DFT results

When a nearest-neighbor F_O–Zr_Hf pair in ferroelectric orthorhombic HfO2 (charge 0, spin 1/2, on the O site with 3 Hf at a mean 2.10 Å, about C1 symmetry, nucleus: O with 2 Hf at 2.01 to 2.09 Å and 1 Zr at 2.20 Å, 2.2 Å from the atom with the most spin) is calculated with r2SCAN on HSE06 geometries (remark: the electron may be partly the host's own), the quadrupole coupling eQVzz/h of ¹⁷O is 1.70 MHz and the net spin on the atom (in its Voronoi cell) is 0.057 electrons.
When Ti on Zr's site in monoclinic ZrO2 (P21/c) (charge -1, spin 1/2, about C1 symmetry, nucleus: O with 3 Zr at 2.13 to 2.23 Å and 1 Ti at 2.18 Å, 2.18 Å from the atom with the most spin) is calculated with PBEsol on HSE06 geometries (remark: the sign means little, as η is near 1), the quadrupole coupling eQVzz/h of ¹⁷O is -0.86 MHz.